{"formula": "4H-SiC", "sg": "P63mc", "case": "Mo atom occupying a C lattice site, 4H polytype, hexagonal (h) C site, neutral, Mo relaxed off the site, like an interstitial beside a vacancy, 1e20 defects/cm³, averaged over directions", "xc": "PBEsol (partly with r2SCAN force constants) + T-matrix and Boltzmann transport", "remark": "the same calculation in r2SCAN missed its lab check; from a small supercell, whose images affect the defect strongly", "lattice thermal conductivity reduction at 300 K [%]": 70, "extra thermal resistivity at T = 300 K [m K/kW]": 5.4}
{"formula": "Al1 Sb1", "sg": "F-43m", "case": "Si atom occupying an Al lattice site, charge +1, no free-carrier scattering, 1e20 defects/cm³", "xc": "PBEsol (partly with r2SCAN force constants) + T-matrix and Boltzmann transport", "remark": "the same calculation in r2SCAN missed its lab check on dopants that give free carriers; the defect's scattering is probably a little low", "lattice thermal conductivity reduction at 300 K [%]": 15, "extra thermal resistivity at T = 300 K [m K/kW]": 4.4}
{"formula": "C", "sg": "Fd-3m", "case": "Er on C's site, charge -1, no free-carrier scattering, 1e20 defects/cm³", "xc": "r2SCAN + T-matrix and Boltzmann transport", "remark": "this method missed its lab check on dopants that give free carriers", "lattice thermal conductivity reduction at 300 K [%]": 85, "extra thermal resistivity at T = 300 K [m K/kW]": 2.4}
{"formula": "Ga1 In1 O4 Zn1", "sg": "R3m", "case": "Co atom occupying a Ga lattice site, ordered model, neutral, 2 unpaired electrons, 1e20 defects/cm³, averaged over directions", "xc": "r2SCAN + T-matrix and Boltzmann transport", "remark": "this method missed its lab check; leaves out scattering by the defect's spin or reorientation; the real, disordered material conducts heat much less well; probably a little high, from the phonon mesh", "lattice thermal conductivity reduction at 300 K [%]": 1.9, "extra thermal resistivity at T = 300 K [m K/kW]": 0.78}
{"formula": "diamond-cubic Ge", "case": "substitutional vanadium atom, charge -1, 2 unpaired electrons, no free-carrier scattering, 1e20 defects/cm³", "xc": "HSE06 (partly with r2SCAN force constants) + T-matrix and Boltzmann transport", "remark": "the same calculation in r2SCAN missed its lab check on dopants that give free carriers; leaves out scattering by the defect's spin or reorientation; from a small supercell, whose images affect the defect strongly", "lattice thermal conductivity reduction at 300 K [%]": 39, "extra thermal resistivity at T = 300 K [m K/kW]": 9.8}
{"formula": "wurtzite BeO", "sg": "P63mc", "case": "interstitial F, charge -1, no free-carrier scattering, 1e20 defects/cm³, averaged over directions", "xc": "HSE06 (partly with r2SCAN force constants) + T-matrix and Boltzmann transport", "remark": "the same calculation in r2SCAN missed its lab check on dopants that give free carriers; the defect's scattering is probably a little low", "lattice thermal conductivity reduction at 300 K [%]": 61, "extra thermal resistivity at T = 300 K [m K/kW]": 4.0}
{"formula": "rutile SnO2", "case": "H interstitial, charge +1, no free-carrier scattering, 1e20 defects/cm³, averaged over directions", "xc": "HSE06 (partly with r2SCAN force constants) + T-matrix and Boltzmann transport", "remark": "the same calculation in r2SCAN missed its lab check on dopants that give free carriers; the defect's scattering is probably a little low", "lattice thermal conductivity reduction at 300 K [%]": 11, "extra thermal resistivity at T = 300 K [m K/kW]": 2.5}
{"formula": "α-Al2O3", "case": "N atom occupying an O lattice site, charge -1, no free-carrier scattering, 1e20 defects/cm³, averaged over directions", "xc": "r2SCAN + T-matrix and Boltzmann transport", "remark": "this method missed its lab check on dopants that give free carriers; the defect's scattering is probably a little low", "lattice thermal conductivity reduction at 300 K [%]": 3.6, "extra thermal resistivity at T = 300 K [m K/kW]": 0.95}
{"formula": "BN", "sg": "F-43m", "case": "interstitial P, charge +1, no free-carrier scattering, 1e20 defects/cm³", "xc": "HSE06 (partly with r2SCAN force constants) + T-matrix and Boltzmann transport", "remark": "the same calculation in r2SCAN missed its lab check on dopants that give free carriers; the defect's scattering is probably a little low", "lattice thermal conductivity reduction at 300 K [%]": 71, "extra thermal resistivity at T = 300 K [m K/kW]": 2.7}
{"formula": "wurtzite AlN", "sg": "P63mc", "case": "O on N's site, charge +1, no free-carrier scattering, 1e20 defects/cm³, averaged over directions", "xc": "r2SCAN + T-matrix and Boltzmann transport", "remark": "this method missed its lab check on dopants that give free carriers; the defect's scattering is probably a little low", "lattice thermal conductivity reduction at 300 K [%]": 13, "extra thermal resistivity at T = 300 K [m K/kW]": 0.45}
{"formula": "zinc-blende GaAs", "sg": "F-43m", "case": "Sc on Ga's site, neutral, 1e20 defects/cm³", "xc": "HSE06 (partly with r2SCAN force constants) + T-matrix and Boltzmann transport", "remark": "the same calculation in r2SCAN missed its lab check; from a small supercell, whose images affect the defect strongly", "lattice thermal conductivity reduction at 300 K [%]": 40, "extra thermal resistivity at T = 300 K [m K/kW]": 15}
{"formula": "zinc-blende InAs", "sg": "F-43m", "case": "Ge on In's site, charge +1, no free-carrier scattering, 1e20 defects/cm³", "xc": "r2SCAN + T-matrix and Boltzmann transport", "remark": "this method missed its lab check on dopants that give free carriers; the defect's scattering is probably a little low; the host's gap nearly or wholly closes in this functional", "lattice thermal conductivity reduction at 300 K [%]": 22, "extra thermal resistivity at T = 300 K [m K/kW]": 12}